With r2SCAN molecular dynamics, we obtain for the recoil ejection of HfF3 from the surface of reconstruction of clean monoclinic HfO2(001) in which 2 F were then put in place of O at 2.8 per nm² (kick along the outward normal to the group HfF3 as a whole with ligands that it shared with its neighbours, which has 4 Hf-O and 3 F-Hf bonds to the surface and whose Hf lies 1.60 Å below the highest atom, 1.06 nm² cell at 0 K, one trajectory after a recoil of 30.52 eV) a potential energy gain after 227.13 fs of 20.37 eV and a potential energy gain after 260.18 fs of 21.74 eV.